Calculated properties

1. surface reaction Si₂H₆_ad → SiH₃SiH₂_ad + H_ad on Si-terminated WSi₂(112) (tetragonal phase) in the presence of 12.9 coadsorbed O per nm², cell cross-section 1.24 nm^2: optB88-vdW//rev-vdW-DF2 (remark: not checked against measurements; the surface itself rearranges; may include a further rebuilding of the surface) reaction energy (each species adsorbed separately) -0.14 eV